{"compound": "CdMg₃O₄", "space_group": "P4̄3m", "method": "PW91", "remark": "doubtful: it includes the strain energy of another functional's geometry", "mixing energy relative to CdO and MgO in the F4̄3m structure [meV per atom]": 4.705}
{"compound": "MoWNb", "space_group": "Cmcm", "system": "(001) surface, thickness t = 9.1 Å", "method": "GGA-PBE", "mean nearest-neighbour (NN) spacing [Å]": 2.708, "slab thickness between the outermost nuclei [Å]": 6.813, "smallest interatomic separation [Å]": 2.680}